DFT results

trigonal BiHgCsF$_{6}$ (P312) by r2SCAN+D4 (remark: doubtful) -> directional harmonic mean hole mass ⟨1/m$_{h}$*⟩⁻¹ 5.208 m0
tetragonal Al$_{2}$In$_{3}$AsSb$_{4}$ (I-4m2) by r2SCAN -> directional harmonic mean hole mass ⟨1/m$_{h}$*⟩⁻¹ 0.090 m0
rhombohedral MoLi$_{2}$NaO$_{3}$F$_{3}$ (R3) by PBEsol (remark: doubtful) -> directional harmonic mean hole mass ⟨1/m$_{h}$*⟩⁻¹ 4.213 m0
monoclinic Sr$_{6}$TeSe$_{2}$I$_{6}$ (C2/m) by r2SCAN+D3(BJ) -> directional harmonic mean hole mass ⟨1/m$_{h}$*⟩⁻¹ 0.725 m0, mixing energy relative to Sr$_{2}$TeI$_{2}$ and Sr$_{2}$SeI$_{2}$ in the R-3m structure 5.073 meV/atom
triclinic C$_{3}$NH$_{5}$Br (P-1) by r2SCAN+D3(BJ) (remark: doubtful) -> directional harmonic mean hole mass ⟨1/m$_{h}$*⟩⁻¹ 2.661 m0
triclinic ZnMgHg$_{2}$Cd$_{4}$Te$_{8}$ (P1) by AM05 -> directional harmonic mean hole mass ⟨1/m$_{h}$*⟩⁻¹ 0.139 m0
orthorhombic K$_{5}$CsS$_{6}$ (Amm2) by TPSS (remark: doubtful) -> directional harmonic mean hole mass ⟨1/m$_{h}$*⟩⁻¹ 2.884 m0
triclinic SnAgFrCl$_{5}$F (P1) by HISS (remark: doubtful) -> directional harmonic mean hole mass ⟨1/m$_{h}$*⟩⁻¹ 5.760 m0
rhombohedral Al$_{3}$In$_{2}$P$_{5}$ (R3m) by optB88-vdW -> directional harmonic mean hole mass ⟨1/m$_{h}$*⟩⁻¹ 0.305 m0
Hf3TiS8 (R-3m) by r2SCAN -> directional harmonic mean hole mass ⟨1/m$_{h}$*⟩⁻¹ 0.385 m0, polycrystalline shear modulus in the Voigt-Reuss-Hill approximation 34.09 GPa, VRH Young's modulus 83.47 GPa, mixing energy relative to TiS$_{2}$ and HfS$_{2}$ in the Fd-3m structure 8.001 meV/atom, ν$_{H}$ 0.224, v$_{L}$ (polycrystal) 4.277 km s⁻¹
GeAsSe (C2/m) by EV93 -> directional harmonic mean hole mass ⟨1/m$_{h}$*⟩⁻¹ 0.459 m0
orthorhombic B$_{5}$P$_{2}$AsSb$_{2}$ (Imm2) by OFR2 -> directional harmonic mean hole mass ⟨1/m$_{h}$*⟩⁻¹ 0.238 m0